Calculated properties

crystal & system & functional & remark & result \\
\hline
amorphous SiO2 with 4.1 OH per nm² & reaction O-H* + Mo(NMe2)4 → O-Mo(NMe2)3* + HNMe2 (Mo(NMe2)4 = tetrakis(dimethylamido)molybdenum) at a full inhibitor layer of (dimethylamino)trimethylsilane (bound by SiMe3(NMe2) + H* → SiC3H9* + C2H7N; 2.8 per nm²), less one molecule per cell,, 1.45 nm² cell & optB88-vdW//r2SCAN+rVV10 & not checked against measurements; its electronic state is in doubt; one patch of a glass that a learned potential made; the slab has a lower form & reaction energy with the products still adsorbed, referenced to the separated reactants -1.21 eV \\
elementary step CCO* + * → C2* + O* on Mo(111) & - & RPBE//rev-vdW-DF2 & not checked against measurements & reaction energy at infinite separation of the adsorbed species -0.87 eV \\
Si$_{46}$N$_{32}$C$_{26}$H$_{28}$ model of a-SiCN:H at 21 at% H & reaction Si-N + NH3 → Si-NH2 + H-N of one molecule with one Si-N bond, at one 1.79 Å bond picked for a low transition state and for a low product, with the attacked Si bonded to 1 H and 3 N, and the leaving N to 3 Si at angles of 89° and 120° to the bond & r2SCAN on r2SCAN+rVV10 geometries & the same calculation in r2SCAN+rVV10 missed its lab check on reaction energies; the glass is a bond-switching model; this glass's gap and easiest reactions may be those of defects; the molecule falls apart with next to no barrier & net reaction energy E$_{rxn}$ (reference: molecule in vacuum and empty glass matrix, negative values favorable) -0.89 eV \\
reaction Ru(EtCp)* + O* → Ru* + cyclo[C(CH2CH3)(O)CHCHCHCH]* on Ru(0001) & - & r2SCAN+rVV10//rev-vdW-DF2 & this method puts whole depositions too far uphill & reaction energy at infinite separation of the adsorbed species 1.60 eV \\
loss of one H atom from adsorbed CH$_{3}$OH to the Al/Rh-terminated RhAl(110) surface, leaving CH$_{3}$O* and H* & - & RPBE//rev-vdW-DF2 & not checked against measurements & reaction energy at infinite separation of the adsorbed species -0.43 eV \\
the reaction SiH3I* → SiH3* + I* on Ni/Si-terminated NiSi(111) & - & optB88-vdW//rev-vdW-DF2 & not checked against measurements & reaction energy at infinite separation of the adsorbed species -1.36 eV \\
clean (110) facet of W & reaction Mo(CO)6 → Mo(CO)5* + CO* at a full inhibitor layer of hexanethiol (bound by HexSH → C6H13S* + ½ H2; 6.1 per nm²), less one molecule per cell,, 1.48 nm² supercell & rev-vdW-DF2//r2SCAN+rVV10 & not checked against measurements; the reference layer relaxed to a lower form & reaction energy with the products still adsorbed, referenced to the separated reactants -0.71 eV \\
elementary step CH$_{2}$CH(CH)O* + * → CH$_{2}$CH(C)O* + H* on Rh(211) & - & rev-vdW-DF2 & not checked against measurements & reaction energy at infinite separation of the adsorbed species -0.44 eV \\